MgGa2GeO6 (P-1) by DFT-r2SCAN → mean atomic volume 10.7 Å³ per atom
LiAg2F6 (C2/c) by HSEsol → mean atomic volume 12.5 Å³ per atom